compound & system & theory & remark & result \\
\hline
zinc-blende SiC (3C, F-43m) with 6.25% Mg substitution on the C sublattice (3.0×10²¹ dopants/cm³) & periodic array of neutral dopants, at the undoped r2SCAN lattice, site symmetry 3m & DFT-r2SCAN & not checked against measurements; another form is close in energy, and other methods may prefer it & mean nearest-neighbor distance of Mg 2.265 Å; shortest nearest-neighbor distance of Mg 2.081 Å; longest nearest-neighbor distance of Mg 2.802 Å; displacement of Mg from the lattice site 1.43 Å; mean nearest-neighbor distance of the replaced atom in the undoped host 1.887 Å; mean linear lattice strain if the cell were freed 1.161 % \\
AlP:Mg (F-43m, N_Mg = 3.8×10²⁰ cm⁻³, 1.56% of Al sites) & periodic array of neutral dopants, at the undoped r2SCAN lattice, site symmetry -43m & DFT-r2SCAN & not checked against measurements & mean nearest-neighbor distance of Mg 2.487 Å; displacement of Mg from the lattice site 0.00 Å; mean nearest-neighbor distance of the replaced atom in the undoped host 2.372 Å \\
InSb (F-43m) with Mg on 6.25% of the In sites (9.0×10²⁰ cm⁻³) & periodic array of neutral dopants, at the undoped r2SCAN+rVV10 lattice, site symmetry -43m & DFT-r2SCAN & not checked against measurements & mean nearest-neighbor distance of Mg 2.784 Å; displacement of Mg from the lattice site 0.00 Å; mean nearest-neighbor distance of the replaced atom in the undoped host 2.824 Å \\